DFT results

Zn4Ag3 (I4/mmm, no. 139) | r2SCAN | formation energy: -0.02 eV/atom